Computed values

According to r²SCAN, the IrPdSnZn(100) surface [I-4m2] (thickness t = 6.2 Å) has a surface energy per unit area of 1.30 J/m2.
According to r²SCAN, the AgAuH6Rb2(100) surface [I4/mmm] (thickness t = 8.7 Å) has a surface energy per unit area of 0.19 J/m2.
At the HSE06 level, a substitutional scandium impurity at the titanium site (14-fold site) in Sn7Ti10 [P-31m] (1 out of 20) shows a DOS within ~0.4 eV of E_F of 0.590 states/eV per atom.
At the PET-OMAD-S (machine-learned potential) level, ordered LaTe0.25Se0.5S1.25 [P1] shows a VRH shear modulus G of 15.90 GPa, an aggregate Young's modulus Y (VRH) of 43.20 GPa, a max. Γ phonon freq. (computed cell) of 299.1 cm^-1, an energy relative to the composition-weighted average of La4Se3S5 and La4Te3S5 in their P1 forms of 29.17 meV atom⁻¹, a VRH Poisson's ratio of 0.358 and a polycrystalline longitudinal sound velocity of 3.581 km/s.
According to PBEsol, CdSe4Te2Zn5 [P31m] has an elastic modulus C44 of 19.72 GPa, a VRH Poisson's ratio of 0.317, a polycrystalline longitudinal sound velocity of 3.998 km/s, an aggregate shear-wave velocity V_S of 2.070 km/s and a θ_D from the mean sound velocity of 235.5 K.
At the SevenNet-0 (machine-learned potential) level, a substitutional boron impurity at the carbon site in CNTi3Zn [P-3m1] (1 out of 8) shows a ΔE_sub of 1.23 eV.
According to PBEsol, Ca2NSbSr [P4/mmm] has a bulk elastic modulus of 58 GPa.
At the PET-MAD-S 1.6 (machine-learned potential) level, Fr2Zn2Te3 [C2/m] shows a V/N of 39.7 Å³/atom.
According to r²SCAN, a substitutional zinc impurity at the indium site in ordered Mg2PtIn0.5Al0.5 [P-6m2] (1 out of 4) has a ΔE_sub of -0.01 eV.
According to r²SCAN50, In3Al3P2As4 [C222] has a theoretical largest energy gap near the Fermi level of 4.171 eV and a theoretical electronic gap between occupied and empty levels of 4.171 eV.
According to PBEsol, Si2W [Cmcm] has a DOS within ~0.4 eV of E_F of 0.360 states/eV per atom.
At the r²SCAN level, ordered ScPtPdZn0.5Cd0.5 [P-4m2] shows a DOS within ~0.4 eV of E_F of 0.424 states/eV per atom.